First-principles data

| Formula | Space group | Theory | Remark | TlAlPAs–TlAlPSb mixing energy (P3m1 endmembers as reference) [meV per atom] |
|---|---|---|---|---|
| Al4AsP4Sb3Tl4 | P3m1 | PBEsol+D3(BJ) | doubtful: it includes the strain energy of another functional's geometry | 4.935 |